DFT results

hydroxylated m-HfO$_{2}$($\bar{1}$11) with terminal and bridging OH coverages of 2.3 and 2.3 nm⁻², surface Hf atom (bonded to 6 O, and to Cl of the adsorbate; 1.6 Å below the adsorbate-free surface's top heavy atom; one of 2 alike) beside the adsorbed product of the step O-H* + TiCl4 → O-TiCl3* + HCl, coverage 0.76 per nm²
functional: r²SCAN on r²SCAN+rVV10 geometries
remark: the product may have lower forms
Bader charge on Hf in the ground state: 2.64 e
Q$_{Bader}$ of Hf (final state, incl. core-hole charge): 2.78 e